Task: estimate the GGA-PBEsol result for Sr₆Hg₄SnGe₃ (C2).
Answer: mean distance from Sn to its 2 nearest neighbours 2.812 Å and mean distance from Ge to its 2 nearest neighbours 2.673 Å

Q: What does r²SCAN give for Ge₂SnSi₂C₃ (P1)?
A: The mean distance from Sn to its 2 nearest neighbours is 2.233 Å.